- beta-Si3N4, point defect N_Si, spin-polarized, total moment 1 μB at charge state 0 and 0 μB at charge state -1, not the lowest-energy structure but a metastable one at charge state -1: DD-r²SCAN (remark: such barriers missed their lab check, and real ones can be far lower) Marcus barrier height for hole trapping at the defect with charge -1 1.56 eV
- wurtzite GaN (P63mc), point defect Si_N, spin-polarized, total moment 1 μB at charge state +2 and 2 μB at charge state +1, not the lowest-energy structure but a metastable one at charge state +2: HISS (remark: one charge is never the lowest (negative U); the same atoms are lower as another defect; the carrier changes its orbital on the way; such barriers missed their lab check, and real ones can be far lower) Marcus barrier height for hole trapping at the defect with charge +1 0.00 eV
- diamond-cubic Ge, (H_i–Sn_Ge) defect complex, spin-polarized, total moment 0 μB at charge state +1 and 1 μB at charge state 0, not the lowest-energy structure but a metastable one at charge state +1: HSE06 (remark: one charge is never the lowest (negative U); the pair isn't bound at some charges; one charge would lose its carrier to a band; such barriers missed their lab check, and real ones can be far lower) Marcus-theory energy barrier to electron capture, initial charge +1 2.44 eV, height of the crossing point above the initial-state minimum in the configuration coordinate diagram, hole capture at q = 0 0.09 eV, Marcus barrier height for hole trapping at the defect with charge 0 0.10 eV
- diamond cubic Si (Fd-3m), interstitial Ge, net spin 1 μB at charge +1 and 0 μB at charge 0, in a metastable form at charge +1: DD-r²SCAN (remark: one charge is never the lowest (negative U); one vibration describes it poorly; such barriers missed their lab check, and real ones can be far lower) Marcus-theory energy barrier to electron capture, initial charge +1 0.23 eV, Marcus barrier height for hole trapping at the defect with charge 0 0.00 eV
- monoclinic HfO2, point defect P_O, 3-coordinate O site, mean O–Hf bond length 2.08 Å, spin-only moments 1 μB (charge +2) and 0 μB (charge +1), charge +1 in a higher-lying local minimum: HISS (remark: it has rearranged away from the named sites; one charge is never the lowest (negative U); the host also self-traps holes; such barriers missed their lab check, and real ones can be far lower) Marcus barrier height for hole trapping at the defect with charge +1 1.12 eV
- HfSiO4 (I41/amd), point defect V_Si, spin-polarized, total moment 1 μB at charge state -1 and 2 μB at charge state -2, not the lowest-energy structure but a metastable one at charge state -1: HISS (remark: may be a broken-symmetry spin state; one charge is never the lowest (negative U); the spin is unsure; other motions may carry the capture; such barriers missed their lab check, and real ones can be far lower) Marcus-theory energy barrier to electron capture, initial charge -1 1.90 eV, Marcus barrier height for hole trapping at the defect with charge -2 0.28 eV
- alpha-quartz SiO2 (P3221), point defect Pd_Si, total magnetic moment 0 μB for q = -2 and 1 μB for q = -3: r²SCAN (remark: a lower electronic state was found; an unsure charge correction; one vibration describes it poorly; one charge would lose its carrier to a band; a lower state was found; from an extrapolated curve; such barriers missed their lab check, and real ones can be far lower) Marcus-theory energy barrier to electron capture, initial charge -2 0.61 eV, Marcus barrier height for hole trapping at the defect with charge -3 2.47 eV
- alpha-Al2O3, point defect Au_i, total magnetic moment 0 μB for q = +5 and 1 μB for q = +4: r²SCAN (remark: the same atoms are lower as another defect; one charge is never the lowest (negative U); an unsure charge correction; one charge would lose its carrier to a band; the carrier changes its orbital on the way; from an extrapolated curve; such barriers missed their lab check, and real ones can be far lower) Marcus barrier height for hole trapping at the defect with charge +4 0.60 eV
- HfZrO4 (Pc), Co on Hf's site, net spin 3 μB at charge -2 and 2 μB at charge -3: DD-r²SCAN (remark: a real capture probably passes through an excited state; from an extrapolated curve; such barriers missed their lab check, and real ones can be far lower) Marcus-theory energy barrier to electron capture, initial charge -2 0.15 eV
- hexagonal La2O3 (P-3m1), point defect Mn_La, total magnetic moment 4 μB for q = 0 and 5 μB for q = -1: HISS (remark: a lower electronic state was found; the carrier changes its orbital on the way; one vibration describes it poorly; other motions may carry the capture; the host also self-traps holes; such barriers missed their lab check, and real ones can be far lower) Marcus barrier height for hole trapping at the defect with charge -1 0.00 eV
- baddeleyite (ZrO2), point defect F_i, spin-polarized, total moment 1 μB at charge state 0 and 0 μB at charge state -1, not the lowest-energy structure but a metastable one at charge state -1: DD-r²SCAN (remark: the host also self-traps holes; such barriers missed their lab check, and real ones can be far lower) Marcus barrier height for hole trapping at the defect with charge -1 0.02 eV
- 3C-GaP, point defect Ru_Ga, total magnetic moment 1 μB for q = 0 and 2 μB for q = -1: HSE06 (remark: the spin is unsure; such barriers missed their lab check, and real ones can be far lower) Marcus-theory energy barrier to electron capture, initial charge 0 0.61 eV, Marcus barrier height for hole trapping at the defect with charge -1 1.81 eV
- wurtzite AlN (P63mc), point defect Si_N, total magnetic moment 2 μB for q = +1 and 1 μB for q = 0: DD-r²SCAN (remark: the carrier changes its orbital on the way; such barriers missed their lab check, and real ones can be far lower) Marcus barrier height for hole trapping at the defect with charge 0 1.20 eV
- ZnGaInO4 (P2/m), point defect W_In, cations ordered, In site, first shell of 6 O with mean distance 2.19 Å, m_tot = 0 μB at q = +3 and 1 μB at q = +2: DD-r²SCAN (remark: such barriers missed their lab check, and real ones can be far lower) Marcus-theory energy barrier to electron capture, initial charge +3 0.03 eV, height of the crossing point above the initial-state minimum in the configuration coordinate diagram, hole capture at q = +2 0.87 eV, Marcus barrier height for hole trapping at the defect with charge +2 0.33 eV
- 4H-SiC, point defect Rh_i, total magnetic moment 1 μB for q = +2 and 2 μB for q = +1: r²SCAN (remark: the spin is unsure; the carrier changes its orbital on the way; such barriers missed their lab check, and real ones can be far lower) Marcus-theory energy barrier to electron capture, initial charge +2 1.36 eV, Marcus barrier height for hole trapping at the defect with charge +1 0.09 eV
- C (Fd-3m), Ge on C's site next to a vacancy of C, net spin 1 μB at charge +1 and 2 μB at charge 0: DD-r²SCAN (remark: such barriers missed their lab check, and real ones can be far lower) Marcus barrier height for hole trapping at the defect with charge 0 0.53 eV
- MgO (Fm-3m), S on O's site, net spin 1 μB at charge +1 and 0 μB at charge 0: HISS (remark: the carrier changes its orbital on the way; such barriers missed their lab check, and real ones can be far lower) Marcus barrier height for hole trapping at the defect with charge 0 0.00 eV
- beta-Ga2O3 (C2/m), Cr on Ga's site, on the Ga site with 6 O neighbours at a mean 2.00 Å, net spin 1 μB at charge +2 and 2 μB at charge +1, in a metastable form at charge +2: DD-r²SCAN (remark: may be a broken-symmetry spin state; the carrier changes its orbital on the way; such barriers missed their lab check, and real ones can be far lower) Marcus-theory energy barrier to electron capture, initial charge +2 2.34 eV
- bixbyite In2O3 (Ia-3), point defect Mo_In, In site type: 6 × O at mean 2.19 Å, spin polarization 0 μB at q = +3 and 1 μB at q = +2: HSE06 (remark: such barriers missed their lab check, and real ones can be far lower) Marcus-theory energy barrier to electron capture, initial charge +3 0.00 eV
- zinc-blende SiGe (F-43m), (V_Ge–B_Si) defect complex, ordered-alloy cell, N↑ − N↓ equivalent to 1 μB with defect charge 0 and 0 μB with defect charge -1: HSE06 (remark: the same atoms are lower as another defect; the spin is unsure; such barriers missed their lab check, and real ones can be far lower) Marcus-theory energy barrier to electron capture, initial charge 0 0.14 eV, Marcus barrier height for hole trapping at the defect with charge -1 0.03 eV
- sinoite (Si2N2O), point defect V_O, total magnetic moment 1 μB for q = +1 and 0 μB for q = 0: DD-r²SCAN (remark: one charge is never the lowest (negative U); such barriers missed their lab check, and real ones can be far lower) Marcus barrier height for hole trapping at the defect with charge 0 0.01 eV